Computed values

GGA-PBEsol run on InBP₂ (P4̄m2, tetragonal) finished: bulk modulus B0 = 100 GPa
rev-vdW-DF2 run on SnWS₄ (P2/m, monoclinic), at a pressure of 1 GPa finished: calculated Eg = 0.00 eV
PET-OMat-S (machine-learned potential) run on In₆AsSb₅ (P4̄m2, tetragonal) finished: average volume per atom = 35.3 Å3/atom
GGA-PBE run on CsH₂PO₄ (P2₁/m, monoclinic), (001) plane strained biaxially by +0.75% finished: energy relative to the unstrained structure = 0.105 meV per atom, mean in-plane stress σ∥ (positive = tensile) = 0.357 GPa
GGA-PBE run on Co₂SbAsS₂ (P2₁, monoclinic), +1.6% biaxial strain in (001), no Poisson relaxation (remark: doubtful) finished: conduction-band effective mass = 0.59 m_e
GGA-PBE run on Nb₂WMoO₈ (C2/m, monoclinic), (100) plane strained biaxially by +0.8% finished: N(E) within ~0.4 eV of EF = 0.458 states/eV per atom, spin polarisation near the Fermi level = -4.06 %, maximum site-projected spin moment = 0.577 μB, energy relative to the unstrained structure = 1.116 meV per atom, mean in-plane stress σ∥ (positive = tensile) = 1.967 GPa
GGA-PBEsol run on half-Heusler TiCoSb (F4̄3m, cubic), uniaxial [110] strain of +2.4% finished: lowest zone-centre optic mode frequency (negative when imaginary) = 228.1 1/cm, average high-frequency dielectric constant = 20.03, polarization-averaged long-wavelength refractive index = 4.476
GFN1-xTB (tight binding) run on CoNiSi₂ (Pmn2₁, orthorhombic), (100) plane strained biaxially by -1% finished: average volume per atom = 12.8 Å3/atom
PET-OMAD-S (machine-learned potential) run on In₂Ga₃AlAs₆ (P1, triclinic), (001) plane strained biaxially by -2.4% finished: average volume per atom = 23.6 Å3/atom
vdW-DF-C09 run on Ge₅S₄Se₆ (P3̄m1, trigonal), (0001) plane strained biaxially by +1.2% finished: N(E) within ~0.4 eV of EF = 0.271 states/eV per atom, energy relative to the unstrained structure = 2.132 meV per atom, mean in-plane stress σ∥ (positive = tensile) = 1.223 GPa
r²SCAN run on In2Ga3As5 (R3m) finished: calculated density = 5.392 g/cc, nearest-neighbor distance averaged over all atoms = 2.499 Å, unit cell dimension a = 4.133 Å, lattice constant c = 50.81 Å, average distance from the As site to its 4 nearest neighbors = 2.536 Å
PET-MAD-S 1.6+D3(BJ) (machine-learned potential) run on BiAsSe₂Te (R3m, rhombohedral) finished: bulk modulus B0 = 37 GPa
r²SCAN+D4 run on AgBaLaTeO6 (F-43m) finished: calculated minimum direct band gap = 0.787 eV
LDA run on NaK₃H₄ (Pmmm, orthorhombic) finished: lowest zone-centre optic mode frequency (negative when imaginary) = -101.1 1/cm
GW (G₀W₀@PBE) run on B1 NaF finished: calculated minimum direct band gap = 10.85 eV; vs lab value: band gap 11.5 eV (approximate value)
PET-MAD-S 1.6+D3(BJ) (machine-learned potential) run on Cs₂Ca₂Cl₃Br₃ (Pmm2, orthorhombic) finished: lowest zone-centre optic mode frequency (negative when imaginary) = -39.78 1/cm